DFT results

With r2SCAN on r2SCAN+rVV10 geometries, we obtain for a Ta atom (bonded to 5 Cl, and to O of the surface) of intact adsorbed TaCl5 on surface-hydroxylated m-HfO₂(1̄11) (2.3 OH_t and 2.3 OH_br per nm²) (adsorbate coverage of 0.76 per nm²) (remark: a bond of the surface opens; less sure, as electrons probably drifted into a level that the hole pulls down) an atoms-in-molecules (AIM) charge on Ta with the core vacancy present and its charge counted of 2.34 e and an increase in the adsorbate's Bader electron population with the core hole (an overestimate of the charge transfer) of 0.41. With DD-PBE0 on HSE06 geometries, we obtain for an As–vacancy defect pair (As_Si–V_Si) in 4H-SiC (space group P6₃mc) (4H polytype, charge -1, spin 1, on the quasi-cubic site of Si and the quasi-cubic site of Si, about C1 symmetry, nucleus: Si with 4 C at 1.83 to 1.90 Å, 4.92 Å from the atom with the most spin) (remark: the isotropic part lacks core polarization) a Fermi-contact hyperfine coupling a for silicon-29 of 15.1 MHz and a b(²⁹Si) (A∥ = a + 2b) of 0.18 MHz. Calculations on P on O's site in alpha-quartz SiO2 (space group P3221) (net spin 1 μB at charge 0 and 0 μB at charge -1) with HSE06 yield an ε(-1/0) − Ev of 4.92 eV and an Ec − ε(-1/0) of 2.91 eV. Calculations on pseudomorphic Os on Cu(110) (3 monolayers) with r2SCAN+rVV10 yield a surface work function of 4.95 eV, a d_min(first layer–Cu_sub) of 2.63 Å, a first-layer Bader charge per atom of -0.10 e, a layer-resolved Hirshfeld spin moment per atom of the top layer, absolute value of 0.00 μ_B and a d-band center of the top layer relative to the Fermi level of -1.81 eV. With transition-state theory on HSE06-D3(BJ)//r2SCAN+rVV10, we obtain for the reaction N-H* + SiH2I2 → N-SiH2I* + HI on amorphous Si₃N₄ surface with 4.3 NH₂ nm⁻² and 4.3 NH nm⁻² (supercell area 1.16 nm², p_gas = 10 Pa) (remark: r2SCAN+rVV10 missed its lab check on sticking probabilities; its edge-sharing tetrahedra may be unusually reactive; one patch of a glass that a learned potential made; the adsorbed by-product has given its proton to another atom; the adsorbed molecule has a nearly broken bond; the slab has a lower form) a log10(r_net / s⁻¹) per site at 150 °C, competing reactions neglected of 4.2, a log10(r_net / s⁻¹) per site at 250 °C, competing reactions neglected of 4.1, a log10(r_net / s⁻¹) per site at 350 °C, competing reactions neglected of 3.9 and a log10(r_net / s⁻¹) per site at 450 °C, competing reactions neglected of 3.4. With r2SCAN+rVV10//rev-vdW-DF2, we obtain for a (110)-oriented Hf1 Si1 surface (space group Pnma) (outer planes as cut: Si/Si/Hf/Hf at depths of 0.0/0.3/0.7/1.2 Å, axes: 6.9 × 3.8 × 5.2 Å) (remark: not checked against measurements) a surface energy per unit area (at mid-range chemical potentials) of 2.19 J m⁻². Calculations on an I substitutional on S (I_S) in tungstenite (WS₂) (space group P6₃/mmc) with DD-RSH-CAM yield a shortest I–W bond length, q = +1 of 2.71 Å, an off-center displacement of I (charge state +1) of 0.38 Å, a shortest I–W bond length, q = 0 of 2.75 Å, an off-center displacement of I (charge state 0) of 0.43 Å, a shortest I–W bond length, q = -1 of 2.83 Å and an off-center displacement of I (charge state -1) of 0.46 Å. Calculations on silicon–oxygen bond rupture in a cluster model of P2O5–SiO2 glass, Si(OH)₃-OPO(OH)₂, on reaction with the HF₂⁻ anion in aqueous media (3 additional explicit water molecules, 1 M etchant, associative mechanism) with PBE0-D3(BJ)/SMD//B3LYP-D4 (remark: this method missed its lab check; the change with temperature is unreliable) yield a base-10 logarithm of the per-bond Eyring rate in s⁻¹ at 80 °C and an etchant concentration of 1 mol L⁻¹ of 7.5. Calculations on the reaction [C4H10O3P]H* + MoCl5 → [C4H10O3P]MoCl4* + HCl at a full inhibitor layer of butylphosphonic acid (bound by BuPO3H2 → PC4H10O3* + ½ H2; 5.4 per nm²) on clean W(110) (supercell area 1.48 nm², p_gas = 10 Pa) with transition-state theory on optB88-vdW//r2SCAN+rVV10 (remark: not checked against measurements; each molecule is taken to wait as the bound ion; from a constrained structure, not a true saddle; the adsorbed precursor is ionized, so this holds only at about one per cell; with estimated vibrations) yield an Arrhenius parameter Ea for the rate constant from the adsorbed state at 400 °C of 2.66 eV and a log k (base 10, k in s⁻¹) for the surface reaction from the adsorbed state at 400 °C of -8.5. Calculations on Ti-O bond breaking by H₃PO₄(aq) in TiO₂ modeled as a TiF₃-OTi(OH)₃ cluster (3 additional explicit waters, etchant concentration 1 mol/L, via initial coordination of the entering group to the metal) with ωB97M-V/SMD//B3LYP-D4 (remark: this method missed its lab check; the change with temperature is unreliable; the metal has fewer neighbors than in many solids, so may react far more easily than its film; the metal may hold too few waters; ωB97M-V's barriers on metals are below measured ones; forms with a further bridge, which can be much lower, were left out) yield a Gibbs energy of activation at 80 °C taken as the largest increase from the reactants or any preceding minimum of 36.9 kJ mol⁻¹, a base-10 logarithm of the per-bond Eyring rate in s⁻¹ at 80 °C and an etchant concentration of 1 mol L⁻¹ of 7.4, a Gibbs energy of activation at 160 °C taken as the largest increase from the reactants or any preceding minimum of 38.8 kJ mol⁻¹ and a base-10 logarithm of the per-bond Eyring rate in s⁻¹ at 160 °C and an etchant concentration of 1 mol L⁻¹ of 8.3. With transition-state theory on ωB97M-V//PBE0-D3(BJ), we obtain for the gas-phase reaction As(OiPr)3 + H2O → As(OH)(OiPr)2 + iPrOH (remark: not checked against measurements; the barrier from the reactants' complex may be much higher) a log10(k′/s⁻¹), with k′ the pseudo-first-order rate constant at 100 Pa co-reactant and 200 °C of -9.1, a log10(k′/s⁻¹), with k′ the pseudo-first-order rate constant at 100 Pa co-reactant and 300 °C of -7.2 and a log10(k′/s⁻¹), with k′ the pseudo-first-order rate constant at 100 Pa co-reactant and 400 °C of -5.9. With ωB97M-V//r2SCAN+rVV10, we obtain for ZnEt2 adsorbed on bare amorphous InGaZnO4 (coverage 0.86 per nm², reacted: split into ZnC2H5 (on O) and C2H5 (on In), 1 Zn-C bond opened) (remark: not checked against measurements; one small patch, and a learned potential made the glass; other products may be lower) a ΔE_ads, reactive, from the gas phase (exothermic < 0) of -2.77 eV. With r2SCAN+rVV10, we obtain for a Si atom (in Cl5Si2; bonded to 3 Cl and Si) of reacted Si2Cl6 (split into Cl5Si2 (on Ni) and Cl (on Al and Ni)) on pristine NiAl(110) (adsorbate coverage of 1.08 per nm²) (remark: other products may be lower) a distance from Si to its nearest bonded Cl neighbour of 2.04 Å, a longest Si–Cl bond of 2.06 Å, an internuclear distance of the silicon-silicon bond of 2.36 Å and a vertical distance above the highest heavy atom of the adsorbate-free surface of 3.7 Å. With r2SCAN-D4/SMD//B3LYP-D4, we obtain for H₃PO₄-assisted hydrolysis of the Si–O bond in the SiO₂ cluster model Si(OSiH₃)(OH)F-OSiH₃ in aqueous solution (3 additional explicit water molecules, 1 M etchant, associative mechanism) (remark: this method missed its lab check) a ΔG of the reactant complex vs. separated reactants (25 °C) of 13.8 kJ mol⁻¹, a ΔG‡(TS1) vs. separated reactants (Si–O formation, 25 °C) of 59.3 kJ mol⁻¹, a G_rel of the 1st intermediate (adduct, T = 25 °C, referenced to separated reactants) of 35.2 kJ mol⁻¹, a ΔG‡(TS2, H transfer) measured from the separated reactants at 25 °C of 44.6 kJ mol⁻¹, a Gibbs free energy of the second intermediate (adduct) relative to the separated reactants at 25 °C of 41.3 kJ mol⁻¹ and a Gibbs energy of the third reaction intermediate (adduct) minus the summed Gibbs energies of the individual reactants at 25 °C of 50.3 kJ mol⁻¹. Calculations on the splitting of the Ge-Ge bond by aqueous F⁻ in the Ge(GeH₃)₃-GeH₃ cluster representing germanium (3 additional explicit water molecules, 1 M etchant, direct pathway without adduct formation) with r2SCAN-D4/SMD//B3LYP-D4 (remark: this method missed its lab check) yield a ΔG of the reactant complex vs. separated reactants (25 °C) of 33.0 kJ mol⁻¹, a relative free energy of the post-cleavage intermediate carrying a new group on its center (25 °C, sum of isolated reactants set to zero) of 146.9 kJ mol⁻¹, a ΔG‡ of TS2 (Ge–O bond making with H transfer, 25 °C) measured from the separated reactants of 160.7 kJ mol⁻¹ and a ΔGPC relative to isolated reactants (T = 25 °C) of 89.8 kJ mol⁻¹. With ωB97X-D3(BJ), we obtain for gaseous NbF5(OH2)⁺ (doublet, rearranged, cation of: aquapentafluoroniobium) a shortest d(Nb–F) of 1.798 Å and a niobium–oxygen distance of 4.311 Å.